Task: estimate the PBE+D3(BJ) result for CdI2-type MgBr2 (P-3m1).
Answer: C33 22.21 GPa, C44 5.24 GPa and νH 0.257

Q: What does DFT (PBE) give for LaGaIn2O6 (R3)?
A: The C33 is 178.6 GPa, the C44 is 47.53 GPa, the νH is 0.327, the longitudinal wave speed cL in a polycrystal is 5.471 km/s, the transverse elastic wave velocity in the polycrystal is 2.772 km/s and the Debye temperature from elastic wave velocities is 392.2 K.

Q: What does rSCAN give for wurtzite AlN (P63mc)?
A: The C33 is 389.5 GPa, the C44 is 125.3 GPa, the νH is 0.240, the empirically predicted hardness HV is 20.36 GPa, the longitudinal wave speed cL in a polycrystal is 10.94 km/s and the transverse elastic wave velocity in the polycrystal is 6.402 km/s.
As measured, AlN (P63mc) has a C33 of 395 GPa (wurtzite), a C44 of 120 GPa (wurtzite, 300 K), a Poisson's ratio of 0.24 (ceramic, substrate material), a microindentation hardness of 12 GPa (hexagonal), a longitudinal speed of sound of 10570 m/s and a transverse speed of sound of 6280 m/s, or 6.28 km/s (ceramic).

Task: estimate the DFT (PBE) result for NaScF4 (R-3m).
Answer: C33 82.22 GPa, C44 34.13 GPa, νH 0.295, longitudinal wave speed cL in a polycrystal 5.627 km/s, transverse elastic wave velocity in the polycrystal 3.037 km/s and Debye temperature from elastic wave velocities 432.2 K